First-principles data

[r2SCAN+rVV10] Nb2O3(SeO3)2 (space group R32), no spin: density = 4.36 g/cm³, cohesive energy = 5.36 eV/atom
[r2SCAN+rVV10] Sb2SiTe5 (space group P-1): density = 5.84 g/cm³, energy above competing phases = 16 meV/atom, cohesive energy = 2.98 eV/atom, states at Fermi level = 0.35 per eV per atom
[r2SCAN+rVV10] Ge2SiS6 (space group Fdd2): density = 2.71 g/cm³, energy above competing phases = 11 meV/atom, cohesive energy = 3.99 eV/atom
[r2SCAN+rVV10] VScCoS4 (space group P3): density = 3.54 g/cm³, energy above competing phases = 77 meV/atom, cohesive energy = 5.10 eV/atom
[r2SCAN meta-GGA] Mn12Ta12C5 (space group Imm2): density = 12.05 g/cm³, energy above competing phases = 72 meV/atom, cohesive energy = 6.25 eV/atom, states at Fermi level = 0.41 per eV per atom
[r2SCAN meta-GGA] Ru5Fe3Ba2K2As4P4 (space group Cmm2), spin-unpolarized: density = 5.98 g/cm³, cohesive energy = 4.45 eV/atom, states at Fermi level = 0.464 per eV per atom
[r2SCAN+rVV10] MgScSbO5 (space group P21/c): density = 5.24 g/cm³, energy above competing phases = 13 meV/atom, cohesive energy = 5.62 eV/atom
[r2SCAN meta-GGA] GaRhF6 (space group P-31m): density = 4.23 g/cm³, energy above competing phases = 201 meV/atom, cohesive energy = 3.85 eV/atom
[r2SCAN+U] FeNiSmCaO6 (space group R3): density = 6.18 g/cm³, energy above competing phases = 14 meV/atom, states at Fermi level = 0.05 per eV per atom
[r2SCAN+U] Hf2ZnCu4AgCs4F24 (space group C2/m): density = 4.72 g/cm³, energy above competing phases = 13 meV/atom
[r2SCAN meta-GGA] BiCu5Y2 (space group Amm2): density = 7.82 g/cm³, energy above competing phases = 36 meV/atom, cohesive energy = 4.14 eV/atom, states at Fermi level = 0.38 per eV per atom
[r2SCAN+U] WMnSrO6 (space group P312): density = 5.84 g/cm³, energy above competing phases = 39 meV/atom
[r2SCAN meta-GGA] Th4ScCoPd14 (space group C2/m): density = 11.82 g/cm³, energy above competing phases = 42 meV/atom, cohesive energy = 5.35 eV/atom, states at Fermi level = 0.17 per eV per atom
[r2SCAN+rVV10] SnZn2Te4 (space group Pmn21): density = 5.68 g/cm³, energy above competing phases = 33 meV/atom, cohesive energy = 2.74 eV/atom
[r2SCAN meta-GGA] cubic BiBa2SbO6: density = 7.38 g/cm³, energy above competing phases = 7 meV/atom, cohesive energy = 4.82 eV/atom
[r2SCAN+U] Fe4O7 (space group C2/c): density = 4.94 g/cm³, energy above competing phases = 137 meV/atom
[r2SCAN+rVV10] GeV2Se5 (space group Pm): density = 5.27 g/cm³, energy above competing phases = 82 meV/atom, cohesive energy = 4.09 eV/atom, states at Fermi level = 0.23 per eV per atom
[r2SCAN+rVV10] CuAg2PO4 (space group P21/m): density = 6.20 g/cm³, energy above competing phases = 80 meV/atom, cohesive energy = 4.44 eV/atom
[r2SCAN meta-GGA] Mn3Ti2Zr3 (space group P6mm): density = 6.22 g/cm³, energy above competing phases = 33 meV/atom, cohesive energy = 4.58 eV/atom, states at Fermi level = 0.85 per eV per atom
[r2SCAN+rVV10] Au5CuSe3 (space group C2/m): density = 11.18 g/cm³, energy above competing phases = 35 meV/atom, cohesive energy = 3.52 eV/atom, states at Fermi level = 0.12 per eV per atom
[r2SCAN meta-GGA] WSc2N4 (space group Fmm2): density = 6.33 g/cm³, cohesive energy = 6.39 eV/atom
[r2SCAN meta-GGA] Os2Si (space group P63/mmc): density = 16.74 g/cm³, energy above competing phases = 227 meV/atom, cohesive energy = 6.99 eV/atom, states at Fermi level = 0.62 per eV per atom
[r2SCAN meta-GGA] fluorite-type LaH2 (space group Fm-3m): density = 5.15 g/cm³, energy above competing phases = -17 meV/atom, cohesive energy = 3.60 eV/atom, states at Fermi level = 0.30 per eV per atom; vs measured: density = 5.14 g/cm³ (fcc)
[r2SCAN meta-GGA] Ga2SrBaSe5 (space group C2/c): density = 4.88 g/cm³, energy above competing phases = 51 meV/atom, cohesive energy = 3.94 eV/atom